Calculated properties

Al₂AsBP₂ (P3m1, No. 156), biaxial ε_∥ = -1%, (10-10) plane by DFT-r2SCAN → cell length c 9.126 angstrom, crystallographic density D_x 3.090 g/cm3, nearest-neighbor distance averaged over all atoms 2.176 angstrom, shortest bond length from P to its first coordination sphere 1.959 angstrom, maximum distance from P to its first-shell neighbors 2.337 angstrom, strain along the (10-10) plane normal 0.605 %